Simulation summary

At the LAK on r²SCAN geometries level, an O atom (bonded to 1 In, 1 Ga and 1 Zn; 3.75 Å from the defect) at an O vacancy (charge 0; the missing O was bonded to 1 Ga and 2 Zn; nearest metals Zn at 1.5 Å, Ga at 1.7 Å, Zn at 1.9 Å, Ga at 3.2 Å and In at 3.6 Å) in amorphous In-Ga-Zn oxide (In:Ga:Zn = 1:4:1) (remark: such values missed their lab check; a learned potential made the glass; includes a lasting rearrangement of the glass) shows a quadrupole coupling C_Q of ¹⁷O of 4.95 MHz.